Computed values

| Crystal | System | Method | Remark | Activation energy of the vacancy hop relative to Ru's own (barrier difference less binding) [eV] |
|---|---|---|---|---|
| Pt_Ru in a-Ru$_{50}$Ti$_{50}$ | averaged over the different sites | RPBE on r2SCAN geometries | the same calculation in r2SCAN missed its lab check; a learned potential made the glass; sites were chosen for an easy hop of the host's atom | -0.28 |
| Zn_Ru in a-Ru$_{50}$Zr$_{50}$ | averaged over the different sites | PBEsol on r2SCAN geometries | the same calculation in r2SCAN missed its lab check; a learned potential made the glass; some hops differ from the host atom's; sites were chosen for an easy hop of the host's atom | 0.11 |
| Bi_Ru in a-Ru$_{50}$Ta$_{50}$ | averaged over the different sites | PBEsol on r2SCAN geometries | the same calculation in r2SCAN missed its lab check; a learned potential made the glass; some hops differ from the host atom's; only 1 site gave a value; sites were chosen for an easy hop of the host's atom | -1.03 |
| W_Ru in a-Ru$_{50}$Ta$_{50}$ | averaged over the different sites | PBEsol on r2SCAN geometries | the same calculation in r2SCAN missed its lab check; a learned potential made the glass; only 1 site gave a value; sites were chosen for an easy hop of the host's atom | -0.07 |
| Pd on Ru's site in amorphous Ru50Ti50 | mean over sites | RPBE on r2SCAN geometries | the same calculation in r2SCAN missed its lab check; a learned potential made the glass; sites were chosen for an easy hop of the host's atom | -0.33 |
| Be on Ru's site in amorphous Ru50Zr50 | mean over sites | RPBE on r2SCAN geometries | the same calculation in r2SCAN missed its lab check; a learned potential made the glass; sites were chosen for an easy hop of the host's atom | 0.50 |